First-principles data

| crystal | symmetry | case | functional | remark | result | observed |
|---|---|---|---|---|---|---|
| B2 RuAl | Pm-3m | Re substituting for Ru, 1 in 16 | r2SCAN meta-GGA | - | energy of substitution 1.32 eV | - |
| GaCrB₂O₆ | R-3 | neutral vacancy on the Ga sublattice, 40-atom cell | LAK | - | cell spin magnetic moment 9 μB; max. atomic spin moment ms 2.856 μB | - |
| VAgSrTe₃ | P2₁/m | - | r2SCAN meta-GGA | - | density of electronic states g(E) within roughly 0.4 eV on either side of the Fermi level 0.507 states/eV per atom; spin polarization near the Fermi level 75.54 %; max. atomic spin moment ms 2.420 μB | - |
| Al₂Ga₃InN₆ | C2 | C-for-N substitution (site 1 of 3), 1 in 18 | DSH | doubtful | calculated maximum gap around the Fermi energy 2.042 eV | - |
| Ga₃In₄P₃As₄ | Cm | Zn-for-In substitution (next to 3 As and 1 P), 1 in 12 | GGA-PBEsol | - | calculated occupied-unoccupied gap 0.000 eV | - |
| Cs3RbCd4O2Se4 | P1 | - | HSE06 hybrid DFT | - | mean separation ⟨d⟩ between rubidium and its 2 closest neighbors 2.951 Å | - |
| Sn₃GeSi₂ | Cm | neutral antisite Ge on the Sn sublattice (next to 1 Ge and 3 Sn), 36-atom cell | r2SCAN meta-GGA | - | avg. 1NN radial relaxation around the defect (+ outward, − inward) -0.125 Å; largest displacement magnitude among host-lattice atoms 0.139 Å | - |
| C40 CrSi₂ | P6₂22 | (0001) face, 12.6 Å film | DFT-LDA | - | electron work function 4.46 eV | CrSi2 (C40, P6222): work function = 3.9 eV |
| BiMg₂N | R-3m | (11-20) face, 8.2 Å film | HSE06 hybrid DFT | - | electron work function 4.44 eV | - |
| Ir₃Ba₂O₈ | C2/m | N-for-O substitution (site 2 of 3), 1 in 16 | SevenNet-0 (machine-learned potential) | - | energy of substitution 3.21 eV | - |
| In2Ga3P5 | I-4m2 | - | PET-OMat-S (machine-learned potential) | - | formation energy from the elements -0.32 eV/atom | - |
| TiNiSi-type PtTiGe | - | (001) face, 7.5 Å film | GGA-PBEsol | - | surface energy σ 2.12 J m⁻² | - |